Computed values

α-Bi2Te3, Ru_i; HSE06; closest ruthenium–tellurium distance, charge state +2 2.73 angstrom; closest ruthenium–tellurium distance, charge state +1 2.75 angstrom; closest ruthenium–tellurium distance, charge state 0 2.81 angstrom; closest ruthenium–tellurium distance, charge state -2 2.66 angstrom
BiSbTe3 (space group P2/m, no. 10), Ru_Sb, atomically ordered alloy; HSE06; closest ruthenium–tellurium distance, charge state 0 2.68 angstrom; distance of the Ru atom from the lattice site, charge 0 0.22 angstrom; closest ruthenium–tellurium distance, charge state -1 2.68 angstrom; distance of the Ru atom from the lattice site, charge -1 0.25 angstrom